Computed values

According to rev-vdW-DF2, the reaction Cu(C2H5)* → Cu* + C2H5* on Al/Cu-terminated θ-CuAl2(101) (remark: this method missed its lab check) has an E_a from the adsorbed reactant of 0.02 eV.